With HSE06 hybrid DFT, we obtain for AgZnCdTlS4 in Ama2 a density of 5.324 g/cm3, an average nearest-neighbour interatomic distance of 2.452 angstrom, a unit cell dimension a of 8.178 angstrom, a length of lattice vector b of 8.206 angstrom and a c-axis length of 11.49 angstrom.
Calculations on ScAsO3 in R3m with DFT (PBEsol) yield a second-order elastic constant C13 of 54.71 GPa, a second-order elastic constant C33 of 93.70 GPa, a second-order elastic constant C44 of 22.25 GPa, a νH of 0.347, a polycrystalline longitudinal elastic wave velocity vl of 5.821 km s⁻¹ and a vt (polycrystal) of 2.820 km s⁻¹.
Calculations on Zr2TiCN2 in P3m1 with MGGAC yield a mean density of states in a window of roughly ±0.2 eV centred on EF of 0.312 states/eV per atom.
With DFT (PBEsol), we obtain for Ge2Sn3C3 in Pm ([100] axis strained uniaxially by +1.5%) a volume per atom of 18 Å^3/atom.